With r²SCAN+D3(BJ), we obtain for B substituting for Se (site 2 of 2) in ε-InSe [P-6m2] (1 in 16) a net spin moment of the cell of 1 μB.
With optPBE-vdW, we obtain for the (11-20) surface of BaPdP [P-6m2] (6.2 Å film) a density of states within about 0.2 eV of the Fermi level of 0.991 states/eV per atom.
With LDA, we obtain for neutral antisite Co on the Pd sublattice in TiCoPdGa [I-4m2] (32 atoms/cell) (remark: doubtful: the average over energy may be far from the value at the Fermi level itself, and can even change the other way) a density of states within about 0.4 eV of the Fermi level of 0.567 states/eV per atom.
Calculations on GdCd₃ (10-10) [P6₃/mmc] (d_slab = 11.4 Å) with HSE06 (remark: doubtful: it includes the strain energy of another functional's geometry) yield a surface energy of 0.99 J/m².